{"compound": "amorphous InGaZnO4 (cooled at 270 K/ps)", "system": "Ga atom (bonded to 4 O at 1.79 to 1.89 Å) (the higher in coupling of 2 such), defect-free, quenched sample 2", "method": "r2SCAN", "remark": "such values missed their lab check; a learned potential made the glass; the sign means little, as η is near 1", "quadrupole coupling C_Q of ⁷¹Ga [MHz]": 23.5, "field-gradient asymmetry η": 0.92}
{"compound": "amorphous In-Ga-Zn-O (In:Ga:Zn = 1:3:6)", "system": "Ga atom (bonded to 4 O; 3.88 Å from the defect) at an O vacancy holding one H (charge +1; as H on metal; the missing O was bonded to 1 In and 2 Zn; nearest metals Zn at 1.9 Å, In at 2.1 Å, Zn at 2.4 Å, Zn at 3.0 Å and Zn at 3.0 Å)", "method": "r2SCAN", "remark": "such values missed their lab check; a learned potential made the glass", "quadrupole coupling C_Q of ⁷¹Ga [MHz]": 26.1, "field-gradient asymmetry η": 0.41}
{"compound": "amorphous In-Ga-Zn oxide (In:Ga:Zn = 1:3:2)", "system": "Ga atom (bonded to 4 O at 1.84 to 1.88 Å), defect-free, quenched sample 4", "method": "r2SCAN with semicore states", "remark": "such values missed their lab check; a learned potential made the glass", "quadrupole coupling C_Q of ⁷¹Ga [MHz]": -18.9}
{"compound": "Ga2O3 in the amorphous state", "system": "Ga atom (bonded to 5 O at 1.88 to 1.99 Å), defect-free, quenched sample 2", "method": "r2SCAN", "remark": "such values missed their lab check; a learned potential made the glass", "quadrupole coupling C_Q of ⁷¹Ga [MHz]": 6.7, "field-gradient asymmetry η": 0.72}
{"compound": "amorphous In-Ga-Zn-O (In:Ga:Zn = 2:2:1)", "system": "Ga atom (bonded to 4 O; 3.17 Å from the defect) at interstitial H (charge -1; as H on metal; nearest metals In at 1.8 Å, In at 1.9 Å, Ga at 2.7 Å, Ga at 3.2 Å and In at 3.4 Å)", "method": "LAK on r2SCAN geometries", "remark": "such values missed their lab check; a learned potential made the glass; usually not the lowest form at this charge", "quadrupole coupling C_Q of ⁷¹Ga [MHz]": 15.0}
{"compound": "amorphous In-Ga-Zn oxide (In:Ga:Zn = 2:1:1)", "system": "Ga atom (bonded to 4 O; 3.97 Å from the defect) at an O vacancy holding one H (charge +1; as H on metal; the missing O was bonded to 1 In and 2 Ga; nearest metals In at 1.9 Å, Ga at 2.4 Å, Ga at 2.7 Å, Zn at 3.2 Å and Zn at 3.3 Å)", "method": "r2SCAN", "remark": "such values missed their lab check; a learned potential made the glass", "quadrupole coupling C_Q of ⁷¹Ga [MHz]": -17.5, "field-gradient asymmetry η": 0.53}
{"compound": "amorphous In-Ga-Zn-O (In:Ga:Zn = 3:2:1)", "system": "Ga atom (bonded to 4 O; 3.85 Å from the defect) at interstitial H (charge +1; as a hydroxyl; nearest metals In at 2.6 Å, Ga at 2.6 Å, In at 2.8 Å, In at 3.1 Å and In at 3.1 Å)", "method": "r2SCAN", "remark": "such values missed their lab check; a learned potential made the glass; includes a lasting rearrangement of the glass", "quadrupole coupling C_Q of ⁷¹Ga [MHz]": 31.8, "field-gradient asymmetry η": 0.44}
{"compound": "amorphous Ga-Zn-O with Ga:Zn = 5:1", "system": "Ga atom (bonded to 4 O; 3.60 Å from the defect) at interstitial H (charge +1; as a hydroxyl; nearest metals Ga at 2.3 Å, Ga at 2.4 Å, Ga at 2.5 Å, Ga at 2.5 Å and Ga at 3.1 Å)", "method": "LAK on r2SCAN geometries", "remark": "such values missed their lab check; a learned potential made the glass", "quadrupole coupling C_Q of ⁷¹Ga [MHz]": -14.5}
{"compound": "amorphous In-Ga-Zn oxide (In:Ga:Zn = 3:1:1)", "system": "Ga atom (bonded to 5 O; 3.41 Å from the defect) at interstitial H (charge -1; as H on metal; nearest metals Zn at 1.7 Å, In at 1.9 Å, In at 3.0 Å, In at 3.3 Å and Ga at 3.4 Å)", "method": "r2SCAN", "remark": "such values missed their lab check; a learned potential made the glass; usually not the lowest form at this charge; the sign means little, as η is near 1", "quadrupole coupling C_Q of ⁷¹Ga [MHz]": -13.8, "field-gradient asymmetry η": 0.91}
{"compound": "amorphous In-Ga oxide (In:Ga = 1:5)", "system": "Ga atom (bonded to 4 O; 3.64 Å from the defect) at an O vacancy (charge 0; the missing O was bonded to 3 Ga; nearest metals Ga at 1.5 Å, Ga at 1.8 Å, Ga at 2.1 Å, Ga at 3.2 Å and Ga at 3.5 Å)", "method": "r2SCAN", "remark": "such values missed their lab check; a learned potential made the glass", "quadrupole coupling C_Q of ⁷¹Ga [MHz]": -19.9, "field-gradient asymmetry η": 0.81}
{"compound": "amorphous In-Ga-Zn-O (In:Ga:Zn = 1:4:1)", "system": "Ga atom (bonded to 6 O; 3.43 Å from the defect) at interstitial H (charge -1; as a hydroxyl; nearest metals Ga at 2.4 Å, In at 2.4 Å, Ga at 2.6 Å, Ga at 2.7 Å and Ga at 3.3 Å)", "method": "LAK on r2SCAN geometries", "remark": "such values missed their lab check; a learned potential made the glass; metals trap two of the electrons, and in HSE06 such forms are almost never as stable as charge +1; includes a lasting rearrangement of the glass", "quadrupole coupling C_Q of ⁷¹Ga [MHz]": 14.2}
{"compound": "amorphous In-Ga-Zn-O (In:Ga:Zn = 2:3:1)", "system": "Ga atom (bonded to 4 O at 1.81 to 1.90 Å) (the higher in coupling of 2 such), defect-free, quenched sample 2", "method": "r2SCAN with semicore states", "remark": "such values missed their lab check; a learned potential made the glass", "quadrupole coupling C_Q of ⁷¹Ga [MHz]": 21.4}
{"compound": "amorphous In-Ga-Zn oxide (In:Ga:Zn = 1:1:4)", "system": "Ga atom (bonded to 4 O; 3.45 Å from the defect) at interstitial H (charge -1; as H on metal; nearest metals Ga at 1.6 Å, Zn at 2.6 Å, Zn at 2.9 Å, Zn at 3.0 Å and Zn at 3.0 Å)", "method": "HSE06 on r2SCAN geometries", "remark": "such values missed their lab check; a learned potential made the glass; usually not the lowest form at this charge", "quadrupole coupling C_Q of ⁷¹Ga [MHz]": -9.6}
{"compound": "amorphous In-Ga-Zn-O (In:Ga:Zn = 1:2:1)", "system": "Ga atom (bonded to 4 O; to 5 O without the defect; 2.37 Å from the defect) at an O vacancy holding one H (charge -1; as H on metal; the missing O was bonded to 1 In, 2 Ga and 1 Zn; nearest metals Zn at 1.8 Å, In at 2.2 Å, Ga at 2.4 Å, Ga at 3.1 Å and Zn at 3.4 Å)", "method": "LAK on r2SCAN geometries", "remark": "such values missed their lab check; a learned potential made the glass; it may ionize in a larger cell; metals trap two of the electrons, and in HSE06 such forms are almost never as stable as charge +1", "quadrupole coupling C_Q of ⁷¹Ga [MHz]": 22.7}
{"compound": "amorphous In-Ga-O with In:Ga = 1:1", "system": "Ga atom (bonded to 4 O; 3.29 Å from the defect) at an O vacancy holding one H (charge -1; as H on metal; the missing O was bonded to 2 In and 1 Ga; nearest metals Ga at 1.7 Å, In at 2.3 Å, In at 2.4 Å, Ga at 3.1 Å and In at 3.2 Å)", "method": "r2SCAN", "remark": "such values missed their lab check; a learned potential made the glass; metals trap two of the electrons, and in HSE06 such forms are almost never as stable as charge +1", "quadrupole coupling C_Q of ⁷¹Ga [MHz]": 15.6, "field-gradient asymmetry η": 0.41}
{"compound": "amorphous In-Ga-Zn-O (In:Ga:Zn = 5:1:6)", "system": "Ga atom (neighbours O at 1.82, 1.82 and 1.82 Å; H at 1.66 Å; nearest metal Zn at 3.10 Å; 1.66 Å from the defect) at an O vacancy holding two H (charge 0; as two H on metals; the missing O was bonded to 2 In and 1 Ga; nearest metals Ga at 1.8 Å, In at 2.1 Å, Zn at 3.0 Å, In at 3.2 Å and Zn at 3.4 Å)", "method": "LAK on r2SCAN geometries", "remark": "such values missed their lab check; a learned potential made the glass; includes a lasting rearrangement of the glass; the sign means little, as η is near 1", "quadrupole coupling C_Q of ⁷¹Ga [MHz]": 13.8, "field-gradient asymmetry η": 0.94}
{"compound": "amorphous In-Ga-Zn-O (In:Ga:Zn = 1:1:2)", "system": "Ga atom (bonded to 4 O and 1 H; to 4 O without the defect; 1.73 Å from the defect) at an O vacancy holding one H (charge -1; as H on metal; the missing O was bonded to 1 In, 1 Ga and 2 Zn; nearest metals Zn at 2.1 Å, In at 2.3 Å, Zn at 2.3 Å, Ga at 2.5 Å and Ga at 3.4 Å)", "method": "r2SCAN", "remark": "such values missed their lab check; a learned potential made the glass; metals trap two of the electrons, and in HSE06 such forms are almost never as stable as charge +1; includes a lasting rearrangement of the glass", "quadrupole coupling C_Q of ⁷¹Ga [MHz]": 22.8, "field-gradient asymmetry η": 0.88}
{"compound": "amorphous In-Ga-O with In:Ga = 2:1", "system": "Ga atom (bonded to 4 O at 1.83 to 1.86 Å), defect-free, quenched sample 2", "method": "r2SCAN with semicore states", "remark": "such values missed their lab check; a learned potential made the glass", "quadrupole coupling C_Q of ⁷¹Ga [MHz]": -13.3}